| compound | symmetry | theory | result |
|---|---|---|---|
| Y2LaTl3Te6 | C2/m | r2SCAN+rVV10 shifted to the HSE06 gap | real part of the refractive index for E ∥ b at 589 nm 3.34; refractive index at 589 nm for light polarized at 3° to a 3.34; principal refractive index at 589 nm (axis nearly normal to the ab plane) 3.40 |
| VAl2Ac3O9 | P-3m1 | r2SCAN+U shifted to the HSE06 gap | index of refraction at 589 nm for light polarized perpendicular to the c-axis 2.05; refractive index n_c at 589 nm 2.04 |
| ScCs3S3 | C2/m | r2SCAN+rVV10 shifted to the HSE06 gap | refractive index at 589 nm at 31° to the c axis 1.92; real part of the refractive index for E ∥ b at 589 nm 1.98; refractive index at 589 nm for light polarized at 44° to a 2.01 |
| CeLaRb2Te4 | P2/m | r2SCAN+rVV10 shifted to the HSE06 gap | refractive index along c* at a wavelength of 589 nm 2.31; real part of the refractive index for E ∥ b at 589 nm 2.48; refractive index along the a axis at 589 nm 2.48 |
| K5OIBr2 | Immm | r2SCAN+rVV10 shifted to the HSE06 gap | refractive index along the a axis at 589 nm 1.67; real part of the refractive index for E ∥ b at 589 nm 1.68; refractive index n_c at 589 nm 1.67 |
| Cs4GeBr6 | R-3c | r2SCAN+rVV10 shifted to the HSE06 gap | index of refraction at 589 nm for light polarized perpendicular to the c-axis 1.88; refractive index n_c at 589 nm 1.89 |
| C18H20MnN4O8 | P-1 | r2SCAN+rVV10 shifted to the HSE06 gap | index of refraction at 50° to the b-axis for a wavelength of 589 nm 1.61; index of refraction at 41° to the b-axis for a wavelength of 589 nm 1.79; refractive index at 589 nm at 38° to the c axis 3.25 |
| WAg2O4 | Pnnm | r2SCAN shifted to the HSE06 gap | refractive index along the a axis at 589 nm 2.49; real part of the refractive index for E ∥ b at 589 nm 2.32; refractive index n_c at 589 nm 2.33 |
| Ge7Si9 | Pm | r2SCAN shifted to the HSE06 gap | real part of the refractive index for E ∥ b at 589 nm 4.10; refractive index along the a axis at 589 nm 4.10; refractive index n_c at 589 nm 4.14 |
| Cr3KS3 | P63/m | r2SCAN shifted to the HSE06 gap | index of refraction at 589 nm for light polarized perpendicular to the c-axis 2.64; refractive index n_c at 589 nm 4.61 |
| HfCu2Te2Se | C2/m | r2SCAN shifted to the HSE06 gap | real part of the refractive index for E ∥ b at 589 nm 3.09; refractive index at 589 nm for light polarized at 39° to a 3.47; refractive index at 589 nm at 27° to the c axis 3.90 |
| Ag2PdP2O7 | C2/c | r2SCAN shifted to the HSE06 gap | refractive index n_c at 589 nm 1.87; real part of the refractive index for E ∥ b at 589 nm 1.91; refractive index along a* (λ = 589 nm) 1.94 |
| Sn2KCl5 | I4/mcm | r2SCAN+rVV10 shifted to the HSE06 gap | index of refraction at 589 nm for light polarized perpendicular to the c-axis 2.19; refractive index n_c at 589 nm 2.09 |
| Ag2NaF3 | Pmmn | r2SCAN shifted to the HSE06 gap | refractive index along the a axis at 589 nm 1.80; real part of the refractive index for E ∥ b at 589 nm 1.79; refractive index n_c at 589 nm 1.82 |
| C12H14MoO3Si | P-1 | r2SCAN+rVV10 shifted to the HSE06 gap | refractive index at 589 nm at 45° to the c axis 1.90; refractive index at 589 nm for light polarized at 46° to a 1.92; index of refraction at 16° to the b-axis for a wavelength of 589 nm 2.05 |
| MnBi4S7 | C2/m | r2SCAN+rVV10 shifted to the HSE06 gap | refractive index at 589 nm at 33° to the c axis 3.73; refractive index at 589 nm for light polarized at 18° to a 4.18; real part of the refractive index for E ∥ b at 589 nm 4.33 |
| ZnGaON | Pmc21 | r2SCAN shifted to the HSE06 gap | refractive index along the a axis at 589 nm 2.17; real part of the refractive index for E ∥ b at 589 nm 2.20; refractive index n_c at 589 nm 2.22 |
| BiSbSe3 | Pnma | r2SCAN shifted to the HSE06 gap + SOC | refractive index along the a axis at 589 nm 4.88; real part of the refractive index for E ∥ b at 589 nm 4.98; refractive index n_c at 589 nm 4.44 |
| C3H9Li2NO7S | P-1 | r2SCAN+rVV10 shifted to the HSE06 gap | index of refraction at 52° to the b-axis for a wavelength of 589 nm 1.51; refractive index at 589 nm at 34° to the c axis 1.56; refractive index at 589 nm for light polarized at 19° to a 1.59 |
| ThLiRbO3 | Cmcm | r2SCAN shifted to the HSE06 gap | refractive index along the a axis at 589 nm 1.87; real part of the refractive index for E ∥ b at 589 nm 1.75; refractive index n_c at 589 nm 1.81 |
| AgZnRuF6 | P-31c | r2SCAN shifted to the HSE06 gap | index of refraction at 589 nm for light polarized perpendicular to the c-axis 1.68; refractive index n_c at 589 nm 1.63 |
| VBr3 | P-1 | r2SCAN+U+rVV10 shifted to the HSE06 gap | refractive index at 589 nm for light polarized at 69° to a 2.06; index of refraction at 26° to the b-axis for a wavelength of 589 nm 2.36; refractive index at 589 nm at 20° to the c axis 2.37 |
| RaSeF | C2/m | r2SCAN+rVV10 shifted to the HSE06 gap | real part of the refractive index for E ∥ b at 589 nm 1.98; refractive index at 589 nm at 24° to the c axis 2.00; refractive index at 589 nm for light polarized at 39° to a 2.23 |
| C13H15NO | P-1 | r2SCAN+rVV10 shifted to the HSE06 gap | refractive index at 589 nm at 26° to the c axis 1.57; refractive index at 589 nm for light polarized at 15° to a 1.82; index of refraction at 51° to the b-axis for a wavelength of 589 nm 1.97 |
| Ni5FeO4(BO3)2 | Pmc21 | r2SCAN+U shifted to the HSE06 gap | refractive index along the a axis at 589 nm 1.98; real part of the refractive index for E ∥ b at 589 nm 2.72; refractive index n_c at 589 nm 2.17 |
| Sc2Ti4O9 | Cc | r2SCAN+U shifted to the HSE06 gap | refractive index at 589 nm at 18° to the c axis 2.44; refractive index at 589 nm for light polarized at 17° to a 2.53; real part of the refractive index for E ∥ b at 589 nm 2.66 |
| Ba4N2IBr | R-3m | r2SCAN+rVV10 shifted to the HSE06 gap | index of refraction at 589 nm for light polarized perpendicular to the c-axis 2.44; refractive index n_c at 589 nm 2.46 |
| HfNi2K2Se4 | P-1 | r2SCAN shifted to the HSE06 gap | refractive index at 589 nm for light polarized at 25° to a 2.42; refractive index at 589 nm at 25° to the c axis 2.61; index of refraction at 37° to the b-axis for a wavelength of 589 nm 3.96 |
| Cs2TmNpSe4 | P2/m | r2SCAN+rVV10 shifted to the HSE06 gap | refractive index along c* at a wavelength of 589 nm 2.37; real part of the refractive index for E ∥ b at 589 nm 2.64; refractive index along the a axis at 589 nm 2.60 |
| Cr2BiRbO8 | Pnna | r2SCAN shifted to the HSE06 gap | refractive index along the a axis at 589 nm 2.33; real part of the refractive index for E ∥ b at 589 nm 2.12; refractive index n_c at 589 nm 2.31 |
| ErBr3 | C2/m | r2SCAN+rVV10 shifted to the HSE06 gap | refractive index along c* at a wavelength of 589 nm 1.89; refractive index along the a axis at 589 nm 1.92; real part of the refractive index for E ∥ b at 589 nm 1.92 |
| CsPaUO6 | Imma | r2SCAN shifted to the HSE06 gap + SOC | refractive index along the a axis at 589 nm 1.97; real part of the refractive index for E ∥ b at 589 nm 1.98; refractive index n_c at 589 nm 1.97 |